Calculated properties

When VCoGe in Pnma ((001) biaxial strain, ε = -1.6%) is calculated with r2SCAN meta-GGA (remark: doubtful), the energy relative to the unstrained cell is 7.080 meV/atom.
When In3Ga2P2As3 in Imm2 is calculated with HSE06 hybrid DFT, the calculated band gap is 1.00 eV.
We ran DFT (PBEsol) on Ti3RuCoCu in I4/mmm ((001) biaxial strain, ε = +0.75%) and found that its calculated band gap is 0.00 eV.
We ran DFT (PBEsol) on AgF2H in R-3m ((0001) biaxial strain, ε = -1%) and found that its lowest optical phonon at the zone centre (negative if imaginary) is 106.5 cm⁻¹, its mean electronic relative permittivity is 2.492 and its long-wavelength refractive index (mean over directions) is 1.579.
We ran HSE06 hybrid DFT on Ag2GeTe3 in Cmc21 ((100) biaxial strain, ε = -4.5%) and found that its volume is 30.1 Å³/atom.
We ran rVV10 on VCrMoMn in P42/mmc and found that its density of states within about 0.2 eV of the Fermi level is 0.703 states/eV per atom, its spin polarisation near the Fermi level is -7.53 % and its largest spin moment on one atom is 0.311 μB.
We ran HISS on BaSrCaFeSe6 in P42/mmc and found that its largest spin moment on one atom is 2.526 μB.
When Fe2Pt3Pd7 in C2/m is calculated with DFT (PBEsol), the bulk modulus is 222 GPa.